{"formula": "wurtzite AlN", "sg": "No. 186", "case": "cobalt incorporated on the aluminum sublattice (Co_Al)", "xc": "r2SCAN with HSE06 band edges", "remark": "a charge may not be stable; this method missed its lab check", "lowest charge state that is stable [e]": -2}
{"formula": "amorphous InGaZnO4 of low density (4.75 g/cm³)", "case": "O atom (neighbours Zn at 1.97 Å (which has 3 O), Zn at 2.11 Å (3 O), In at 2.15 Å (5 O), In at 2.16 Å (5 O); 2.72 Å from the defect) at an O vacancy holding one H (charge +1; as H on metal; the missing O was bonded to 1 In and 3 Zn; nearest metals Zn at 1.9 Å, In at 1.9 Å, Zn at 2.0 Å, Zn at 3.1 Å and Zn at 3.2 Å)", "xc": "r²SCAN", "remark": "such values missed their lab check; a learned potential made the glass", "NQCC C_Q for ¹⁷O [MHz]": 2.43, "ηQ": 0.61}